fluorinated (001)-oriented m-HfO$_2$ slab with 7.6 bridge-bonded F atoms per nm², surface O atom (bonded to 2 Hf, and to B of the adsorbate; 0.2 Å below the adsorbate-free surface's top heavy atom) beside intact adsorbed BF3, surface concentration Γ = 0.95 nm⁻²
functional: PBEsol ΔSCF on r2SCAN+rVV10 geometries
remark: its lab check passed, but had no case like this; one of several forms of this termination; the surface is metastable, as it has a lower form
core-level O 1s binding energy (from the vacuum level of the adsorbate-free surface, calibrated to one measured line): 537.52 eV
core-level O 1s binding-energy shift (relative to the substrate's own line): 1.01 eV

hydroxyl-terminated α-Al$_2$O$_3$(0001) at a bridging OH coverage of 15.3 nm⁻², O atom (in C5CrO5; bonded to C; 2.7 Å above the adsorbate-free surface's top heavy atom; one of 4 alike) of the adsorbed product of the step Cr(CO)6 → Cr(CO)5* + CO, surface concentration Γ = 0.73 nm⁻²
functional: r2SCAN ΔSCF on r2SCAN+rVV10 geometries
remark: its lab check passed, but had no case like this; the product may have lower forms
core-level O 1s binding energy (from the vacuum level of the adsorbate-free surface, calibrated to one measured line): 537.81 eV
core-level O 1s binding-energy shift (relative to the substrate's own line): 3.57 eV
initial-state part of the O 1s shift (relative to the substrate's own line): 3.64 eV
final-state (screening) part of the O 1s shift (relative to the substrate's own line): -0.07 eV